First-principles data

- orthorhombic NiGe: r2SCAN formation energy -0.3 eV/atom
- In4HfSe8 (space group R3m): r2SCAN+rVV10 formation energy -0.9 eV/atom